Fe₂Co₃PtNi₂ (space group Cmmm, orthorhombic) / DFT-PBEsol / net spin moment 1.48 μ_B/atom
chalcopyrite cadmium germanium phosphide (space group I4̄2d, tetragonal), P-site Sn (Sn_P), 1 in 16 / DFT-HSE06 / computed highest occupied to lowest unoccupied eigenvalue gap 0.379 eV / total spin magnetic moment of the cell 1 μB / largest local magnetic moment (spin contribution) 0.287 μB
Np₂NSb (space group R3̄m, rhombohedral) / DFT (LDA) / net spin moment 1.79 μ_B/atom
SiSn (space group Imm2), neutral Si vacancy (site 1 of 5), 30-atom cell / vdW-DF3-opt2 / computed highest occupied to lowest unoccupied eigenvalue gap 0.000 eV
Ba₄PBr₅ (space group Immm, orthorhombic) / DFT-r2SCAN (remark: doubtful) / hole effective mass m_h* harmonically averaged over directions 2.821 m0
Nb₂WSi₂(1 0 0) (space group P4/mbm, tetragonal), 9.8 Å film / rVV10 / density of states within about 0.2 eV of the Fermi energy 0.547 states/eV per atom
Na₃NbSe₄ (space group I4̄3m, cubic), neutral antisite Nb on the Na sublattice (Nb_Na), 32-atom cell / PBEsol+DMFT / largest persistent d-electron local moment in the paramagnet 1.516 μB / largest instantaneous d-shell moment m_inst 2.114 μB
CrPd₁₄Ga (space group P4/mmm, tetragonal), neutral missing Pd atom (V_Pd) (site 1 of 5), 32-atom cell / DFT-PBEsol (remark: doubtful) / total spin magnetic moment of the cell 4.559 μB
ordered Mg₀.₅Zn₁.₅LaAl₂ (space group P4̄m2, tetragonal) / N12 / density of states within about 0.4 eV of the Fermi energy 0.374 states/eV per atom
ordered RbNa₀.₅Li₀.₅Te (space group P4̄m2, tetragonal), neutral antisite Na on the Li sublattice (Na_Li), 24-atom cell, from the pure elements / DFT-PBEsol / ΔE_f 0.14 eV
Sr₃CaRu₂O₉ (space group P2₁/c, monoclinic), Sr-site Ba (Ba_Sr) (site 3 of 3), 1 in 12 / r2SCAN+D3(BJ) (remark: not the ground state) / computed max. energy gap near E_F 0.675 eV / computed highest occupied to lowest unoccupied eigenvalue gap 0.675 eV
MgScHfFe(1 1 0) (space group P4mm, tetragonal), 10.8 Å film / WC / density of states within about 0.2 eV of the Fermi energy 0.744 states/eV per atom